Simulation summary

DFT (r2SCAN) run on inverse Heusler CoFe2Ge finished: electrons per atom (filled shells, Ge 4p) = 3.3, band centre from the Fermi level (filled shells, Ge 4p) = -4.76 eV